DFT results

With r2SCAN meta-GGA, we obtain for a Mo-on-Sr substitution (MoSr) in cubic TiSrO3 (Pm-3m, No. 221) (remark: the spin is unsure) a number of singly occupied orbitals in the +1 charge state of 3.

Calculations on interstitial Cu in PbZrO3 (Pbam) with r2SCAN meta-GGA (remark: a lower state may be missing; the spin is unsure) yield a number of singly occupied orbitals in the +3 charge state of 0.0, a number of singly occupied orbitals in the +2 charge state of 1, a number of singly occupied orbitals in the +1 charge state of 0.0, a number of singly occupied orbitals in the -1 charge state of 0.0 and a local magnetic moment on the Cu atom in charge state +2, within its PAW sphere of 0.55 μ_B.

Calculations on a Re-on-In substitution (ReIn) in Al3InP4 (P-43m, No. 215) (atomically ordered alloy) with r2SCAN meta-GGA (remark: the spin is unsure) yield a number of singly occupied orbitals in the +2 charge state of 2, a number of singly occupied orbitals in the +1 charge state of 1, a number of singly occupied orbitals in the 0 charge state of 0.0, a number of singly occupied orbitals in the -1 charge state of 1, a local magnetic moment on the Re atom in charge state +2, within its PAW sphere of 1.40 μ_B and a local magnetic moment on the Re atom in charge state +1, within its PAW sphere of 0.73 μ_B.

With r2SCAN meta-GGA, we obtain for interstitial Ar in Dy2O3 (Ia-3) (remark: the spin is unsure; a lower state may be missing; 4f moments left out) a number of singly occupied orbitals in the 0 charge state of 0.0, a number of singly occupied orbitals in the -1 charge state of 1 and a local magnetic moment on the Ar atom in charge state -1, within its PAW sphere of 0.00 μ_B.

With r2SCAN meta-GGA, we obtain for Ni in an interstitial position (Ni_i) in B-Nb2O5 (C2/c, No. 15) (remark: a lower state may be missing) a number of singly occupied orbitals in the +4 charge state of 0.0, a number of singly occupied orbitals in the +3 charge state of 1, a number of singly occupied orbitals in the +2 charge state of 2, a number of singly occupied orbitals in the +1 charge state of 1, a number of singly occupied orbitals in the 0 charge state of 0.0 and a local magnetic moment on the Ni atom in charge state +3, within its PAW sphere of 0.82 μ_B.

Calculations on a Nb-on-Al substitution (NbAl) in Al7BN8 (Cm, No. 8) (ordered alloy, Wyckoff position 4b, coordinated by 4 N at an average distance of 1.90 Å) with r2SCAN meta-GGA (remark: the spin is unsure) yield a number of singly occupied orbitals in the +2 charge state of 0.0, a number of singly occupied orbitals in the +1 charge state of 1, a number of singly occupied orbitals in the -2 charge state of 2, a local magnetic moment on the Nb atom in charge state +1, within its PAW sphere of 0.62 μ_B and a local magnetic moment on the Nb atom in charge state -2, within its PAW sphere of 1.17 μ_B.

Calculations on Pd on Ba's site in rhombohedral BaTiO3 (R3m) with r2SCAN meta-GGA (remark: the spin is unsure) yield a number of singly occupied orbitals in the +2 charge state of 0.0, a number of singly occupied orbitals in the +1 charge state of 1, a number of singly occupied orbitals in the 0 charge state of 0.0, a number of singly occupied orbitals in the -1 charge state of 1, a number of singly occupied orbitals in the -2 charge state of 0.0 and a local magnetic moment on the Pd atom in charge state +1, within its PAW sphere of 0.54 μ_B.

Calculations on a Sr-on-Al substitution (SrAl) in Al4Sb3As (P-43m, No. 215) (atomically ordered alloy) with r2SCAN+rVV10 yield a number of singly occupied orbitals in the 0 charge state of 1, a number of singly occupied orbitals in the -1 charge state of 0.0 and a local magnetic moment on the Sr atom in charge state 0, within its PAW sphere of 0.03 μ_B.

With r2SCAN+rVV10, we obtain for C in an interstitial position (C_i) in galena (PbS) (remark: the spin is unsure; a lower state may be missing) a number of singly occupied orbitals in the +4 charge state of 0.0, a number of singly occupied orbitals in the +1 charge state of 1, a number of singly occupied orbitals in the -1 charge state of 1, a local magnetic moment on the C atom in charge state +1, within its PAW sphere of 0.25 μ_B and a local magnetic moment on the C atom in charge state -1, within its PAW sphere of 0.20 μ_B.

Calculations on Mo in an interstitial position (Mo_i) in CdMg3Te4 (P-43m, No. 215) (atomically ordered alloy) with r2SCAN+rVV10 (remark: the spin is unsure; a lower state may be missing) yield a number of singly occupied orbitals in the +3 charge state of 3, a number of singly occupied orbitals in the +2 charge state of 4, a number of singly occupied orbitals in the +1 charge state of 5, a number of singly occupied orbitals in the 0 charge state of 4, a local magnetic moment on the Mo atom in charge state +3, within its PAW sphere of 2.64 μ_B and a local magnetic moment on the Mo atom in charge state +2, within its PAW sphere of 3.26 μ_B.

With r2SCAN meta-GGA, we obtain for an In-on-Zn substitution (InZn) in Zn4SeS3 (P-43m, No. 215) (atomically ordered alloy) a number of singly occupied orbitals in the +1 charge state of 0.0, a number of singly occupied orbitals in the 0 charge state of 1 and a number of singly occupied orbitals in the -1 charge state of 0.0.

Calculations on a Pt-on-Ta substitution (PtTa) in ferroelectric TaLiO3 with r2SCAN meta-GGA (remark: the spin is unsure) yield a number of singly occupied orbitals in the +3 charge state of 2, a number of singly occupied orbitals in the +2 charge state of 3, a number of singly occupied orbitals in the +1 charge state of 2, a number of singly occupied orbitals in the 0 charge state of 1, a number of singly occupied orbitals in the -1 charge state of 0.0 and a number of singly occupied orbitals in the -2 charge state of 1.

Calculations on a Re-on-Y substitution (ReY) in Al3YN4 (Cm, No. 8) (atomically ordered alloy) with r2SCAN meta-GGA (remark: the spin is unsure) yield a number of singly occupied orbitals in the +4 charge state of 0.0, a number of singly occupied orbitals in the +3 charge state of 1, a number of singly occupied orbitals in the +2 charge state of 2, a number of singly occupied orbitals in the +1 charge state of 1, a local magnetic moment on the Re atom in charge state +3, within its PAW sphere of 0.74 μ_B and a local magnetic moment on the Re atom in charge state +2, within its PAW sphere of 1.36 μ_B.

With r2SCAN+rVV10, we obtain for Mo in an interstitial position (Mo_i) in Al2SbAs (P-4m2, No. 115) (atomically ordered alloy) (remark: the spin is unsure; a lower state may be missing) a number of singly occupied orbitals in the +2 charge state of 2, a number of singly occupied orbitals in the +1 charge state of 1, a number of singly occupied orbitals in the 0 charge state of 0.0, a local magnetic moment on the Mo atom in charge state +2, within its PAW sphere of 1.47 μ_B and a local magnetic moment on the Mo atom in charge state +1, within its PAW sphere of 0.76 μ_B.

With r2SCAN meta-GGA, we obtain for P in an interstitial position (P_i) in ceria (CeO2) (Fm-3m, No. 225) (remark: the spin is unsure; a lower state may be missing) a number of singly occupied orbitals in the +5 charge state of 0.0, a number of singly occupied orbitals in the +1 charge state of 0.0 and a number of singly occupied orbitals in the 0 charge state of 1.

Calculations on a Pd-on-Bi substitution (PdBi) in rhombohedral Bi2Te3 with r2SCAN+rVV10 (remark: the spin is unsure) yield a number of singly occupied orbitals in the +1 charge state of 0.0, a number of singly occupied orbitals in the 0 charge state of 1, a number of singly occupied orbitals in the -3 charge state of 0.0 and a local magnetic moment on the Pd atom in charge state 0, within its PAW sphere of 0.29 μ_B.

Calculations on a Re-on-Hf substitution (ReHf) in hafnon (HfSiO4) with r2SCAN meta-GGA (remark: the spin is unsure) yield a number of singly occupied orbitals in the +3 charge state of 0.0, a number of singly occupied orbitals in the +2 charge state of 1, a number of singly occupied orbitals in the +1 charge state of 2, a number of singly occupied orbitals in the 0 charge state of 3, a number of singly occupied orbitals in the -1 charge state of 4 and a number of singly occupied orbitals in the -2 charge state of 1.

Calculations on a Ti-on-Al substitution (TiAl) in AlGaSb2 (P-4m2, No. 115) (atomically ordered alloy) with r2SCAN+rVV10 (remark: the spin is unsure) yield a number of singly occupied orbitals in the +1 charge state of 0.0, a number of singly occupied orbitals in the 0 charge state of 1, a number of singly occupied orbitals in the -1 charge state of 2, a local magnetic moment on the Ti atom in charge state 0, within its PAW sphere of 0.91 μ_B and a local magnetic moment on the Ti atom in charge state -1, within its PAW sphere of 1.44 μ_B.

Calculations on an As-on-Se substitution (AsSe) in ZnMgSe2 (P-4m2, No. 115) (atomically ordered alloy) with r2SCAN+rVV10 (remark: the spin is unsure) yield a number of singly occupied orbitals in the +4 charge state of 1, a number of singly occupied orbitals in the +2 charge state of 1, a number of singly occupied orbitals in the 0 charge state of 1, a number of singly occupied orbitals in the -1 charge state of 0.0, a local magnetic moment on the As atom in charge state +4, within its PAW sphere of 0.34 μ_B and a local magnetic moment on the As atom in charge state +2, within its PAW sphere of 0.33 μ_B.